| Formula | Symmetry | System | Functional | Remark | Result |
|---|---|---|---|---|---|
| amorphous phase of In-Ga-Zn-O with 1:3:2 cation stoichiometry | - | Ga atom (bonded to 4 O; 3.73 Å from the defect) at interstitial H (charge -1; as a hydroxyl; nearest metals Ga at 2.4 Å, In at 2.7 Å, In at 2.8 Å, Ga at 3.1 Å and Zn at 3.4 Å) | DFT-r2SCAN | not checked against measurements; a learned potential made the glass; metals trap two of the electrons, and in HSE06 such forms are almost never as stable as charge +1; without the cell's charged background, about 0.2 eV higher per unit of positive charge; with the core hole its sign may differ | initial-state Ga 1s core-level binding energy shift relative to the Ga average in the defect-free film 0.03 eV; Ga 1s BE shift (initial state only, same atom, defective minus pristine) 0.09 eV |
| gas-phase dissociative ionization e⁻ + SbMe2(SMe) → SbMe2 + SMe⁺ + 2 e⁻ | - | - | PBE0-D3(BJ)//ωB97X-D3(BJ) | not checked against measurements | minimum energy thermochemically required for the reaction at 0 K 11.64 eV |
| gas-phase reaction Ge(EtCp)2 → Ge(EtCp) + EtCp | - | - | a collision-limit estimate on ωB97M-V//PBE0-D3(BJ) | not checked against measurements | log10 of the upper limit to the high-pressure-limit rate constant (s⁻¹) at 200 °C -8.3; log10 of the upper limit to the high-pressure-limit rate constant (s⁻¹) at 300 °C -3.2; log10 of the upper limit to the high-pressure-limit rate constant (s⁻¹) at 400 °C 0.4 |
| gas-phase protolysis RhCp(CO)2 + HCl → RhCl(CO)2 + CpH | - | - | ωB97X-D3(BJ) | - | Δ$_r$S(298 K, 1 bar) 35.4 J/(mol K); vibrational zero-point term in Δ$_r$H 7.2 kJ mol⁻¹ |
| HfCp(NMe2)3 adsorbed on amorphous SiO2 with 2.1 OSiMe3 and 2.1 OH per nm² | - | coverage 0.69 × 10¹⁴ cm⁻², molecular state | r²SCAN+rVV10 | not checked against measurements; one small patch, and a learned potential made the glass; the surface is metastable, as it has a lower form | adsorbate binding energy E$_b$ (more negative = stronger binding) -0.81 eV |
| polar orthorhombic (Pca21) Hf0.5Zr0.5O2 with Ca on 3.12% of the cation sites and compensating vacancies on 1.56% of the O sites | - | (001) film at -3% biaxial strain, one quasi-random Zr16Hf15CaO63 cell, uniform polarization reversal with the polar and spacer layers swapping roles | DFT (LDA) | not checked against measurements | ferroelectric switching barrier 53.5 meV per formula unit; ΔE between final and initial polarization states, E$_{final}$ − E$_{initial}$, with dopants kept on their original sites 27.6 meV per formula unit; ½ΔP on switching, c-axis component 58.9 μC/cm2 |
| rutile SnO$_2$ | - | Pt replacing Sn, defect charge q = 0, orientation-averaged | HSE06 (partly with r²SCAN force constants) + T-matrix and Boltzmann transport | the same calculation in r2SCAN missed its lab check | lattice thermal conductivity at 300 K for a defect concentration of 1 × 10¹⁷ cm⁻³ 47.7 W/(m K); lattice thermal conductivity at 300 K for a defect concentration of 1 × 10¹⁸ cm⁻³ 47.7 W/(m K); 300 K lattice thermal conductivity at a defect density of 1E19 cm-3 47.1 W/(m K); κ$_L$ at 300 K with 1 × 10²⁰ defects/cm³ 42.7 W/(m K); 300 K lattice thermal conductivity at a defect density of 1E21 cm-3 26.0 W/(m K) |
| molybdenite (MoS$_2$) | P6$_3$/mmc, No. 194 | Ta replacing Mo next to O replacing S, 2H polytype, at the measured lattice, charge -1, Cs symmetry, local vibrational mode: the 2nd highest of 3 | RPBE | may lie within the host's longitudinal optical band | harmonic wavenumber 477 cm⁻¹ |
| amorphous InGaZnO4 of low density (5.53 g/cm³) | - | O atom (bonded to 1 In, 1 Ga and 1 Zn; 2.99 Å from the defect) at interstitial H (charge -1; as H on metal; nearest metals Zn at 1.7 Å, Zn at 1.7 Å, Ga at 3.3 Å, Zn at 3.5 Å and In at 3.7 Å) | HSE06 on r²SCAN geometries | such values missed their lab check; a learned potential made the glass; usually not the lowest form at this charge | ¹⁷O quadrupole coupling constant (C_Q) 4.33 MHz |
| amorphous phase of In-Ga-Zn-O with 2:2:1 cation stoichiometry | - | Ga atom (bonded to 4 O at 1.80 to 1.88 Å) (the lower in coupling of 2 such), pristine, quenched model 6 | DFT-r2SCAN | such values missed their lab check; a learned potential made the glass | ⁷¹Ga quadrupolar coupling constant C_Q 15.0 MHz; η$_Q$ 0.67 |
| β-Ga2O3 | C2/m | F on O's site next to Li on Ga's site, in its lowest form at each charge | DFT-r2SCAN | not checked against measurements | V$_{rel}$ (q = +1, E$_F$ = VBM) 2.4 Å3; V$_{rel}$ (q = +1, E$_F$ = CBM) 9.7 Å3 |
| a-HfO$_2$/a-In$_2$O$_3$ interface with a nearby oxygen vacancy | - | 2.0 Å into the amorphous HfO2 from interface 1, total charge +1, reaction: H in the O vacancy → the vacancy + H on a nearby anion | r²SCAN + harmonic transition-state theory | one path at one site in one model; the products have a lower arrangement; only H's modes are counted; no tunnelling; not checked against measurements | factor by which the reverse reaction is faster with hydrogen than with deuterium at 125 °C 5.4; factor by which the reverse reaction is faster with hydrogen than with deuterium at 400 °C 2.8 |
| α-Al$_2$O$_3$ | R$\bar{3}$c, No. 167 | C replacing O next to C replacing Al, charge -1, C1 symmetry, atom: the other of the defect's two C, with 1 C and 3 Al as neighbours | DFT-r2SCAN | - | highest local vibrational mode (LVM) frequency with only this atom allowed to move 1213 cm⁻¹; single-atom vibrational frequency along the axis of intermediate stiffness with all other atoms frozen 803 cm⁻¹; lowest vibrational wavenumber from the single-atom partial Hessian (all other atoms frozen) 565 cm⁻¹ |
| amorphous phase of In-Ga-Zn-O with 2:1:3 cation stoichiometry | - | O atom (bonded to 2 In and 1 Zn; to 3 In and 1 Zn without the defect; 2.92 Å from the defect) at an O vacancy holding one H (charge -1; as H on metal; the missing O was bonded to 2 In and 2 Zn; nearest metals Zn at 1.9 Å, In at 1.9 Å, Zn at 2.3 Å, In at 2.6 Å and Zn at 3.7 Å) | HSE06 on r²SCAN geometries | such values missed their lab check; a learned potential made the glass; it may ionize in a larger cell; metals trap two of the electrons, and in HSE06 such forms are almost never as stable as charge +1 | ¹⁷O quadrupole coupling constant (C_Q) -4.49 MHz |
| clean Si(001)-2x1, one subsurface Ga just under the site | - | reaction SiH3CH3(g) → SiH2CH3* + H* (dissociative adsorption) at the two atoms of one dimer (bare Si and bare Si), 2.36 nm² slab cell | transition-state theory on RPBE//r²SCAN+rVV10 | r2SCAN+rVV10 missed its lab check on barriers | lg(r/s⁻¹) per free surface site, gas → TS, 1 Torr, 400 °C -1.3; lg(r/s⁻¹) per free surface site, gas → TS, 1 Torr, 600 °C -0.5; lg(r/s⁻¹) per free surface site, gas → TS, 1 Torr, 800 °C 0.0; lg(r/s⁻¹) per free surface site, gas → TS, 1 Torr, 1000 °C 0.3 |
| clean TiN(100) surface | - | reaction EtSH → SEt* + H* (by S-H scission, with the H going to the surface's N; EtSH = ethanethiol), lateral cell area: 1.16 nm² | RPBE//r²SCAN+rVV10 | r2SCAN+rVV10 missed its lab check on barriers | barrier height measured from the adsorbed state 0.32 eV; ΔE$_{TS}$ (vs. separated reactants) 0.37 eV |
| Al3Sc | Pm-3m | He migration by the interstitial mechanism | DFT-r2SCAN | not checked against measurements | migration barrier for 3D diffusion without ZPE correction 1.03 eV; migration energy for three-dimensional diffusion including zero-point energy 1.02 eV |
| removal of one bromine atom from an isolated RuCl₃Br molecule to leave RuCl₃ | - | - | r²SCAN-D4//ωB97X-D3(BJ) | not checked against measurements; a ground state's spin is unsure | BDE at 0 K 2.16 eV |
| ring-closed CH$_2$CH$_2$CH$_2$CH$_2$CH adsorbed on the silicon-terminated (111) face of NiSi$_2$ | - | - | rev-vdW-DF2 | this method missed its lab check | formation energy referenced to gas-phase CH$_4$ and H$_2$ 2.91 eV |
| bond-breaking step that turns adsorbed CH$_3$N(CH$_3$)CH$_2$CHN(C)CH$_3$ into adsorbed CH$_3$N(CH$_2$)CH$_2$CHN(C)CH$_3$ plus hydrogen adatom on Al/Co-terminated CoAl(110) | - | - | rev-vdW-DF2 | - | C-H separation at the saddle point for the dissociating bond 1.48 Å; rigid-slab imaginary frequency at the first-order saddle point, given as a positive number 819 cm⁻¹; q$_{Bader}$(ads) at the TS -1.16 e; zero-point vibrational energy correction to the forward reaction barrier -0.15 eV |
| amorphous phase of In-Ga-Zn-O with 1:2:1 cation stoichiometry | - | O atom (bonded to 2 In and 2 Ga at 1.87 to 2.48 Å), pristine, quenched model 4 | r²SCAN with semicore states | such values missed their lab check; a learned potential made the glass | ¹⁷O quadrupole coupling constant (C_Q) 3.00 MHz |
| C15 Laves phase BaPt$_2$ | - | cell and coordinates from the r²SCAN meta-GGA | DFT-PBEsol | - | ρ₀ × λ, isotropic constant electron mean free path 17.6 ×10⁻¹⁶ Ω m² |
| Ba-doped, O-deficient tetragonal Hf$_{0.5}$Zr$_{0.5}$O$_2$ (P42/nmc) with Ba on 3.12% of cation sites and compensating vacancies on 1.56% of O sites | - | on a (001) polar-phase template at -2% epitaxial strain, in its own energetically favored orientation, one Zr$_{16}$Hf$_{15}$BaO$_{63}$ quasirandom configuration | r²SCAN+rVV10 | the tetragonal cell is distorted, and is tetragonal only on average | average dynamical charge of Ba, Born (transverse) 2.82 e; average dynamical charge of Hf, Born (transverse) 5.26 e; average dynamical charge of Zr, Born (transverse) 5.40 e; average dynamical charge of O, Born (transverse) -2.67 e |
| Σ = 3 (552)_1/(112)_2 asymmetrical [1$\bar{1}$0] tilt boundary in b.c.c. tantalum | - | - | PBEsol with spin–orbit coupling + Landauer transport | the same calculation in r2SCAN missed its lab check; may depend on the cell's size | RA product 1.09 fΩ m²; mean electron reflection probability for incidence from the (552) grain 65.5 %; mean electron reflection probability for incidence from the (112) grain 65.9 %; area-normalised Landauer conductance, G/A 0.6027 ×10¹⁵ S/m² |
| CO2 adsorbed on Mo(111) | - | - | rev-vdW-DF2 | this method missed its lab check on binding energies | adsorption Gibbs free energy ΔG$_{ads}$(T, p) at T = 200 °C and p = 10 Pa, harmonic approximation -0.85 eV; adsorption Gibbs free energy ΔG$_{ads}$(T, p) at T = 300 °C and p = 10 Pa, harmonic approximation -0.60 eV; adsorption Gibbs free energy ΔG$_{ads}$(T, p) at T = 400 °C and p = 10 Pa, harmonic approximation -0.36 eV |
| dissociative ionization of gaseous HfCl(NH$_2$) into Hf(NH$_2$) + Cl⁺ + 2 e⁻ by electron impact | - | - | PBE0-D3(BJ)//ωB97X-D3(BJ) | not checked against measurements; the spin-orbit correction may lower a closed shell slightly too much | minimum energy thermochemically required for the reaction at 0 K 18.17 eV |
| rutile TiO$_2$ | P4$_2$/mnm, No. 136 | Mg replacing Ti, charge -2, atom: Ti with 6 O at 1.88 to 2.00 Å, 2.9 Å from the defect | DFT-r2SCAN | - | net Bader charge on Ti in the ground state 2.33 e; Bader charge difference Δq of Ti (defective minus pristine crystal) -0.01 e |
| the reaction Ta(N(CH3)2)5(NH)* → Ta(N(CH3)2)4(NH)* + N(CH3)2* on N-terminated ε-TaN(10-11) | - | - | harmonic transition-state theory on optB88-vdW//rev-vdW-DF2 | the same calculation in rev-vdW-DF2 missed its lab check on barriers | lg(k$_{fwd}$/s⁻¹) at 200 °C 6.7; lg(k$_{fwd}$/s⁻¹) at 300 °C 7.9; lg(k$_{fwd}$/s⁻¹) at 400 °C 8.7; 300 °C reverse rate constant per site at unit coverages, log10(k/s⁻¹) -19.1 |
| (000$\bar{1}$)-oriented 4H-SiC with its surface capped by H atoms | - | neutral Sn atom on Si's site, periodic cell with a 0.98 nm² cross section | HSE06-D3(BJ)//r²SCAN+rVV10 | r2SCAN+rVV10 missed its lab check | segregation energy from the sixth atomic layer to the second atomic layer (negative if favourable) -0.16 eV; segregation energy from the sixth atomic layer to the fourth atomic layer (negative if favourable) 0.01 eV |
| the gas-phase dissociative electron attachment e⁻ + AlH(OEt) → Al(OEt) + H⁻ | - | - | r²SCAN-D4//ωB97X-D3(BJ) | not checked against measurements | minimum energy thermochemically required for the reaction at 0 K 0.99 eV |
| gaseous RuCpEt(CO) | - | name: carbonyl(cyclopentadienyl)(ethyl)ruthenium | ωB97X-D3(BJ) | - | zero-point energy correction 4.325 eV |
| reaction SbOF$_2$⁺(g) → SbF$_2$(g) + O⁺(g) | - | - | ωB97M-V//ωB97X-D3(BJ) | not checked against measurements; a ground state's spin is unsure | dissociation energy D_0 5.82 eV |